Simulation summary

Formula	Space group	Case	Theory	Result	experiment
trigonal Tl2CO	P3m1, no. 156	-	DFT (PBE)	V/N 19.2 Å^3/atom	-
SbI3	P63	-	r²SCAN+D3(BJ)	computed band gap Eg 1.92 eV	SbI3 (R-3): band gap 2.3 eV
cubic Ba2ZrPbO6	Fm-3m, no. 225	(111) in-plane biaxial strain of +1.5%	r²SCAN+rVV10	mh* (harmonic average over directions) 1.321 m₀	-
tetragonal IrAl2	P4/mmm, no. 123	-	DFT (PBEsol)	unit cell dimension a 4.258 Å; unit cell dimension c 2.796 Å; mass density 8.062 g cm⁻³; mean nearest-neighbour distance 2.547 Å; smallest first-neighbour distance of aluminum 2.547 Å; d_max from Al to its first coordination shell 3.011 Å	-
normal spinel Mg2SnO4	Fd-3m	-	vdW-DF-C09	V/N 11.6 Å^3/atom	-
hexagonal TiWN2	P-6m2, no. 187	-	r2SCAN meta-GGA	electronic density of states near the Fermi level (within about 0.2 eV) 0.174 states/eV per atom; average vF 2.608 10⁵ m/s	-
orthorhombic Li2NiTa2O7	Cmcm, no. 63	-	r2SCAN meta-GGA	largest single-site spin moment (m_max) 1.660 Bohr magnetons	-
hexagonal Ta5Si3	P63/mcm, no. 193	lattice fixed to that of V5Si3	DFT (PBEsol)	mean nearest-neighbour distance 2.437 Å; average distance from the Ta site to its first coordination shell 2.721 Å	-
tetragonal ordered Ti0.5Zr0.5C	P4/mmm, no. 123	lattice fixed to that of TiTaC2	DFT (PBE)	elastic stiffness constant C13 144.6 GPa; elastic stiffness constant C33 681.5 GPa; elastic stiffness constant C44 173.9 GPa; νH 0.239; polycrystalline P-wave velocity 9.683 km s⁻¹; polycrystalline transverse sound velocity 5.674 km s⁻¹	-
PbO	-	2D sheet	r2SCAN meta-GGA	computed band gap Eg 2.97 eV	-
Sc3In2Al3N8	Cm	+1.5% biaxial strain in the (010) plane	DFT (PBE)	d_max from In to its first coordination shell 2.400 Å; strain along the (010) plane normal -1.298 %	-
hexagonal La2Ni8AlGa	P-6m2, no. 187	-	MACE-MPA-0 (machine-learned potential)	V/N 15.0 Å^3/atom	-
orthorhombic Co3Pd	Imm2, no. 44	-3% strain along [100], no Poisson relaxation	MEAM (force field)	elastic strain energy 14.65 meV per atom; axial stress under uniaxial loading (tensile positive) -13.25 GPa	-
Pd4GeSi3	Pm	+3.6% biaxial strain in the (001) plane	DFT (PBEsol)	unit cell dimension a 5.846 Å; b 3.561 Å; unit cell dimension c 5.919 Å; mass density 7.849 g cm⁻³; mean nearest-neighbour distance 2.463 Å; smallest first-neighbour distance of germanium 2.523 Å	-
tetragonal CeCdCuO4	I4mm, no. 107	-	SevenNet-0 (machine-learned potential)	formation enthalpy -1.82 eV atom⁻¹	-
cubic Y3Au3Sb4	I-43d, no. 220	(001) in-plane biaxial strain of +1.2%	PET-MAD-S 1.6 (machine-learned potential)	elastic strain energy 2.747 meV per atom; average in-plane normal stress (+ tensile, − compressive) 1.521 GPa	-